DFT results

ZrAgRbSe2S [P21/m]
functional: r2SCAN+rVV10 shifted to the HSE06 gap
refractive index at long wavelengths: 2.63
electronic permittivity: 6.92
refractive index at 589 nm: 3.08
birefringence at long wavelengths: 0.257
birefringence at 589 nm: 0.591
onset of direct absorption at 1 per μm: 2.05 eV

Be2BaK2F8 [R-3m]
functional: r2SCAN shifted to the HSE06 gap
refractive index at long wavelengths: 1.43
electronic permittivity: 2.06
refractive index at 589 nm: 1.44
birefringence at long wavelengths: 0.006
birefringence at 589 nm: 0.006
Abbe number: 120

Bi5Ru2O12 [C2/m]
functional: r2SCAN shifted to the HSE06 gap
refractive index at long wavelengths: 2.88
electronic permittivity: 8.29
refractive index at 589 nm: 3.74
birefringence at long wavelengths: 0.333
birefringence at 589 nm: 1.592
onset of direct absorption at 1 per μm: 1.74 eV

K5IO6 [C2/m]
functional: r2SCAN shifted to the HSE06 gap
refractive index at long wavelengths: 1.67
electronic permittivity: 2.78
refractive index at 589 nm: 1.69
birefringence at long wavelengths: 0.011
birefringence at 589 nm: 0.013
Abbe number: 38

In2NaKBr6 [R3]
functional: r2SCAN+rVV10 shifted to the HSE06 gap
refractive index at long wavelengths: 1.99
electronic permittivity: 3.95
refractive index at 589 nm: 2.23
birefringence at long wavelengths: 0.026
birefringence at 589 nm: 0.079
onset of direct absorption at 1 per μm: 2.48 eV

SrBiO4B [P21/c]
functional: r2SCAN shifted to the HSE06 gap
refractive index at long wavelengths: 1.95
electronic permittivity: 3.81
refractive index at 589 nm: 2.00
birefringence at long wavelengths: 0.075
birefringence at 589 nm: 0.084
Abbe number: 29

wurtzstannite MnCu2GeS4
functional: r2SCAN shifted to the HSE06 gap
refractive index at long wavelengths: 2.65
electronic permittivity: 7.01
refractive index at 589 nm: 3.02
birefringence at long wavelengths: 0.102
birefringence at 589 nm: 0.128
onset of direct absorption at 1 per μm: 2.13 eV

AlGaMgO4 [P4122]
functional: r2SCAN shifted to the HSE06 gap
refractive index at long wavelengths: 1.74
electronic permittivity: 3.04
refractive index at 589 nm: 1.76
birefringence at long wavelengths: 0.001
birefringence at 589 nm: 0.001
Abbe number: 60

GaSeF [Pnnm]
functional: r2SCAN+rVV10 shifted to the HSE06 gap
refractive index at long wavelengths: 2.18
electronic permittivity: 4.77
refractive index at 589 nm: 2.27
birefringence at long wavelengths: 0.254
birefringence at 589 nm: 0.299
Abbe number: 19

C11H16Cl4 [P21]
functional: r2SCAN+rVV10 shifted to the HSE06 gap
refractive index at long wavelengths: 1.68
electronic permittivity: 2.83
refractive index at 589 nm: 1.70
birefringence at long wavelengths: 0.031
birefringence at 589 nm: 0.035
Abbe number: 46

Na6O5PCl [F-43m]
functional: r2SCAN shifted to the HSE06 gap
refractive index at long wavelengths: 1.52
electronic permittivity: 2.31
refractive index at 589 nm: 1.54
Abbe number: 37
onset of direct absorption at 1 per μm: 4.11 eV
theoretical onset above band gap: 0.07 eV

TcCoF6 [R-3]
functional: r2SCAN+U shifted to the HSE06 gap
refractive index at long wavelengths: 1.65
electronic permittivity: 2.71
refractive index at 589 nm: 1.67
birefringence at long wavelengths: 0.012
birefringence at 589 nm: 0.014
Abbe number: 36